First-principles data

Formula; Case; Functional; Remark; Lattice constant a [Å]; Lattice constant b [Å]; Lattice constant c [Å]
Gd,Ti-codoped polar orthorhombic (Pca2_1) ZrO2 with Gd on 12.5% and Ti on 6.25% of the cation sites and compensating vacancies on 3.12% of the O sites; unstressed, disorder represented by a single Zr26Gd4Ti2O62 quasirandom cell; DFT-HSE06; "not checked against measurements; the polar phase is strongly distorted"; 5.241; 5.114; 5.120